Simulation summary

crystal; space group; case; method; remark; result
BiScO4; P2/c; -; DD-r²SCANH with spin-orbit coupling; -; excess of the least direct gap over the band gap by DD-r2SCANH 0.03 eV
Pd7B3; P6_3mc; interstitial Cl; r²SCAN; with one B atom pushed out of its site, with the framework broken; binding energy of one added Cl atom -2.70 eV
Ti2TcCo; Fm-3m; -; r²SCAN; -; calculated band gap 0.00 eV
BaMg7Zn24O32; P1; -; r²SCANh; -; net magnetic moment 0.00 μB per atom
K2Ba2Te2O9; P6_3/mmc; -; r²SCAN; -; formation energy -1.98 eV per atom
YZrRu2; P4/mmm; (212) surface plane; GGA-PBEsol; -; work function 3.48 eV
Cu8SnS6; Pmn2_1; -; HSE06; -; calculated band gap 1.33 eV
CuHg12Cd11O24; C2/m; (10-1) surface plane; r²SCAN; -; surface energy 0.72 J/m²